compound, symmetry, method, result, experiment
LiCmPo2, R-3m, r2SCAN+rVV10, maximum local spin magnetic moment μ_spin within a sphere 6.87 μB, -
NbMn2Pd8, C2/m, r2SCAN, maximum local spin magnetic moment μ_spin within a sphere 4.14 μB, -
Bi2NiHfO6, P21/c, r2SCAN+U, maximum local spin magnetic moment μ_spin within a sphere 1.72 μB; energy difference E_non-AM − EAM between the most stable non-altermagnetic and altermagnetic orders -2.6 meV per magnetic atom, -
IMnO6Tl, P312, r2SCAN, maximum local spin magnetic moment μ_spin within a sphere 2.48 μB, -
potassium iron gold iodide KFeAuI5, C2/c, r2SCAN+U+rVV10, maximum local spin magnetic moment μ_spin within a sphere 3.79 μB, -
cobalt oxide CoO2, C2/m, r2SCAN+U, maximum local spin magnetic moment μ_spin within a sphere 0.72 μB, -
cesium iron oxide Cs6Fe2O5, C2/m, r2SCAN+U+rVV10, maximum local spin magnetic moment μ_spin within a sphere 3.20 μB, -
iron indium iridium oxide FeInIrO6, P-31c, r2SCAN+U, maximum local spin magnetic moment μ_spin within a sphere 4.02 μB; energy difference E_non-AM − EAM between the most stable non-altermagnetic and altermagnetic orders -41 meV per magnetic atom, -
V-Cr-Rh compound VCr2Rh9, P4/mmm, r2SCAN, maximum local spin magnetic moment μ_spin within a sphere 2.86 μB, -
rubidium scandium neptunium oxide Rb2ScNp3O12, C2/m, r2SCAN+U, maximum local spin magnetic moment μ_spin within a sphere 0.96 μB; splitting between spin-up and spin-down bands averaged over the top 1 eV of filled states 0.020 eV; mean spin-splitting energy over the first 1 eV of the unoccupied bands 0.021 eV; energy difference E_non-AM − EAM between the most stable non-altermagnetic and altermagnetic orders -0.1 meV per magnetic atom, -
thallium zinc palladium fluoride TlZnPdF6, Imma, r2SCAN, maximum local spin magnetic moment μ_spin within a sphere 0.53 μB; splitting between spin-up and spin-down bands averaged over the top 1 eV of filled states 0.003 eV; mean spin-splitting energy over the first 1 eV of the unoccupied bands 0.030 eV; energy difference E_non-AM − EAM between the most stable non-altermagnetic and altermagnetic orders -0.1 meV per magnetic atom, -
strontium rhenium fluoride SrReF6, Fm-3m, r2SCAN, maximum local spin magnetic moment μ_spin within a sphere 1.49 μB, -
CrO4P, Pnma, r2SCAN+U, maximum local spin magnetic moment μ_spin within a sphere 2.40 μB; splitting between spin-up and spin-down bands averaged over the top 1 eV of filled states 0.016 eV; mean spin-splitting energy over the first 1 eV of the unoccupied bands 0.039 eV; energy difference E_non-AM − EAM between the most stable non-altermagnetic and altermagnetic orders 0.5 meV per magnetic atom, "CrO4P (β, CrVO4 type, Cmcm): ordered moment = 2.5 μB (for Cr, neutron diffraction)"
rubidium titanium iodide RbTiI3, C2/m, r2SCAN+U+rVV10, maximum local spin magnetic moment μ_spin within a sphere 1.72 μB, -
Fe-Rh-Pt compound Fe2RhPt, P4/mmm, r2SCAN, maximum local spin magnetic moment μ_spin within a sphere 3.35 μB; energy difference E_non-AM − EAM between the most stable non-altermagnetic and altermagnetic orders -211 meV per magnetic atom, -
lead cadmium manganese fluoride PbCdMn2F8, Cmmm, r2SCAN+U, maximum local spin magnetic moment μ_spin within a sphere 4.24 μB, -